PW91 predicts that AgInOS (space group P3m1) (at 2 GPa) has a density of states within about 0.2 eV of the Fermi energy of 0.421 states/eV per atom and a mean Fermi speed of 2.734 10⁵ m/s.
GGA-PBEsol gives layered LiNiO2 (space group R-3m) a density of states within about 0.2 eV of the Fermi energy of 0.590 states/eV per atom, a mean Fermi speed of 1.654 10⁵ m/s, a DOS spin polarization near E<sub>F</sub> of 99.89 % and a largest local spin magnetic moment μ<sub>spin</sub> of 0.736 Bohr magnetons.